| Compound | System | Theory | Unit-cell parameter a [Å] | Lattice parameter c [Å] | ⟨d_NN⟩ (dopant site, 4-fold coordination) [Å] | ΔV_atom/V_atom [%] |
|---|---|---|---|---|---|---|
| stannite-type Cu2CdSnS4 | Er_Cd defect, 1 of 4 replaced | PBEsol | 5.584 | 10.77 | 2.627 | 1.401 |